{"formula": "Sc4ZrNi5", "sg": "P4/mmm", "xc": "HSE12s", "density of states within about 0.2 eV of the Fermi energy [states/eV per atom]": 0.571}
{"formula": "Au2Zn3 (10-10)", "sg": "P-3m1", "case": "11.1 Å thin film", "xc": "HSE06", "density of states within about 0.2 eV of the Fermi energy [states/eV per atom]": 0.253}
{"formula": "Mn3Ga", "sg": "P63/mmc", "xc": "PBEsol", "remark": "not the ground state", "density of states within about 0.2 eV of the Fermi energy [states/eV per atom]": 1.501, "spin polarization near E_F [%]": 62.27, "largest single-site spin moment (m_max) [μB]": 1.023, "experiment": "Mn3Ga (D0_22, I4/mmm): ordered moment = 3.29 μB (for Mn, 2b site, total magnitude, tilted 21 deg from c-axis, neutron diffraction)"}
{"formula": "CaTi2Ir2 (100)", "sg": "I4/mmm", "case": "4.2 Å thin film", "xc": "r²SCAN", "density of states within about 0.2 eV of the Fermi energy [states/eV per atom]": 0.907}
{"formula": "tr6-CaSi2 (11-20)", "case": "7.7 Å thin film", "xc": "PBEsol", "density of states within about 0.2 eV of the Fermi energy [states/eV per atom]": 0.328}
{"formula": "MnCo5 (101)", "sg": "P4/mmm", "case": "4.7 Å thin film", "xc": "PBEsol", "density of states within about 0.2 eV of the Fermi energy [states/eV per atom]": 1.157, "spin polarization near E_F [%]": -58.19, "largest single-site spin moment (m_max) [μB]": 3.331}
{"formula": "Ag3Al", "case": "slab model of the (11-20) surface, ca. 9 Å thick, outermost silver exchanged for magnesium", "xc": "HSE06", "remark": "doubtful", "density of states within about 0.2 eV of the Fermi energy [states/eV per atom]": 0.171}
{"formula": "NbVMo2B4 (010)", "sg": "Amm2", "case": "4.7 Å thin film", "xc": "PBEsol", "density of states within about 0.2 eV of the Fermi energy [states/eV per atom]": 0.865}
{"formula": "MnGaSi", "sg": "I4/mmm", "xc": "LDA", "density of states within about 0.2 eV of the Fermi energy [states/eV per atom]": 0.634}
{"formula": "TbRh2Ge2 (100)", "sg": "I4/mmm", "case": "8.2 Å thin film", "xc": "HSE06", "density of states within about 0.2 eV of the Fermi energy [states/eV per atom]": 0.378, "spin polarization near E_F [%]": 8.00, "largest single-site spin moment (m_max) [μB]": 6.126}
{"formula": "TiTe2", "sg": "P63mc", "case": "2D slab, 3L", "xc": "rVV10", "density of states within about 0.2 eV of the Fermi energy [states/eV per atom]": 0.510}
{"formula": "Sc3As2S", "sg": "P-3m1", "xc": "PBEsol", "density of states within about 0.2 eV of the Fermi energy [states/eV per atom]": 0.297, "Hill shear modulus [GPa]": 63.55, "E_Hill [GPa]": 156.2, "C11 [GPa]": 175.1, "C12 [GPa]": 48.23, "C13 [GPa]": 64.81}
{"formula": "NpN", "sg": "Fm-3m", "case": "(001) surface, 9.6 Å film", "xc": "PBEsol", "density of states within about 0.2 eV of the Fermi energy [states/eV per atom]": 2.529, "spin polarization near E_F [%]": 83.08}
{"formula": "TaNb10 (110)", "sg": "C2/m", "case": "9.6 Å thin film", "xc": "r²SCAN+SOC", "density of states within about 0.2 eV of the Fermi energy [states/eV per atom]": 1.016}
{"formula": "dhcp FeH", "sg": "P63/mmc", "case": "(11-20) surface, 5.2 Å film", "xc": "HISS", "density of states within about 0.2 eV of the Fermi energy [states/eV per atom]": 0.071, "spin polarization near E_F [%]": -22.13, "largest single-site spin moment (m_max) [μB]": 2.833}
{"formula": "CoNiCu3Al5 (110)", "sg": "P4mm", "case": "8.2 Å thin film", "xc": "LDA", "density of states within about 0.2 eV of the Fermi energy [states/eV per atom]": 0.428, "largest single-site spin moment (m_max) [μB]": 0.000}
{"formula": "Y3AlSe2 (001)", "sg": "Immm", "case": "19.0 Å thin film", "xc": "BLYP", "density of states within about 0.2 eV of the Fermi energy [states/eV per atom]": 0.292}
{"formula": "Cu7Al3 (110)", "sg": "C2/m", "case": "3.6 Å thin film", "xc": "PBEsol", "density of states within about 0.2 eV of the Fermi energy [states/eV per atom]": 0.473}
{"formula": "Hf2Ni2Zn3", "sg": "C2/m", "xc": "LDA", "density of states within about 0.2 eV of the Fermi energy [states/eV per atom]": 0.584}
{"formula": "Fe2CoNi3", "sg": "Cmmm", "case": "(100) surface, 5.2 Å film", "xc": "PBEsol", "remark": "doubtful", "density of states within about 0.2 eV of the Fermi energy [states/eV per atom]": 1.053, "spin polarization near E_F [%]": -63.36}
{"formula": "VB3 (001)", "sg": "C2/m", "case": "16.5 Å thin film", "xc": "mBEEF", "density of states within about 0.2 eV of the Fermi energy [states/eV per atom]": 0.370}
{"formula": "RhPd4Ni4", "case": "slab model of the (100) surface, film thickness ~8 Å, plane indexed on the ordered lattice, Co replacing the outermost Ni atoms", "xc": "PBEsol", "remark": "doubtful: the average over energy may be far from the value at the Fermi level itself, and can even change the other way", "density of states within about 0.2 eV of the Fermi energy [states/eV per atom]": 1.276}
{"formula": "PdAuIn2 (110)", "sg": "Fm-3m", "case": "11.7 Å thin film", "xc": "TM", "remark": "doubtful", "density of states within about 0.2 eV of the Fermi energy [states/eV per atom]": 0.315}
{"formula": "Sr3Zn2Sn2", "sg": "Immm", "xc": "PBEsol", "density of states within about 0.2 eV of the Fermi energy [states/eV per atom]": 0.475, "Hill shear modulus [GPa]": 24.08, "E_Hill [GPa]": 59.71, "isotropic Poisson ratio (VRH)": 0.240, "longitudinal sound velocity v_l (polycrystalline) [km s⁻¹]": 3.752, "v_t (polycrystal) [km s⁻¹]": 2.195}
{"formula": "Pt5In (010)", "sg": "Cmmm", "case": "11.9 Å thin film", "xc": "HSE06", "density of states within about 0.2 eV of the Fermi energy [states/eV per atom]": 0.637}
{"formula": "NiTe", "sg": "R3m", "xc": "r²SCAN", "density of states within about 0.2 eV of the Fermi energy [states/eV per atom]": 0.539}
{"formula": "Zr6C3N2", "sg": "C2/m", "case": "(110) surface, 4.7 Å film", "xc": "r²SCAN+D3(BJ)", "density of states within about 0.2 eV of the Fermi energy [states/eV per atom]": 0.588}
{"formula": "DyAl3", "case": "slab model of the (111) surface, ca. 7 Å thick, outermost dysprosium exchanged for lanthanum", "xc": "HSE06", "density of states within about 0.2 eV of the Fermi energy [states/eV per atom]": 0.478, "largest single-site spin moment (m_max) [μB]": 4.998}
{"formula": "La3NiSi3 (010)", "sg": "Imm2", "case": "4.3 Å thin film", "xc": "r²SCAN", "density of states within about 0.2 eV of the Fermi energy [states/eV per atom]": 0.995}
{"formula": "Y2GaTe (001)", "sg": "Cmcm", "case": "8.2 Å thin film", "xc": "r²SCAN+SOC", "density of states within about 0.2 eV of the Fermi energy [states/eV per atom]": 0.770}
{"formula": "TaSnSe2 (11-20)", "sg": "P63/mmc", "case": "8.5 Å thin film", "xc": "rev-vdW-DF2", "remark": "doubtful", "density of states within about 0.2 eV of the Fermi energy [states/eV per atom]": 0.342}
{"formula": "Sc2Zr3C4 (110)", "sg": "C2/m", "case": "12.5 Å thin film", "xc": "PBEsol", "density of states within about 0.2 eV of the Fermi energy [states/eV per atom]": 0.461}